## Li2MnSnSe4 in I-4, -1.5% biaxial strain in the (110) plane
r²SCAN results
remark: doubtful
harmonic average of the effective mass of holes over crystal directions: 1.125 m_0

## PbZn7O8 in P3m1, #156, +3% equibiaxial strain in (0001)
r²SCAN results
harmonic average of the effective mass of holes over crystal directions: 1.747 m_0
ΔE vs. the undeformed cell: 13.59 meV/atom
average in-plane normal stress (+ tensile, − compressive): 5.571 GPa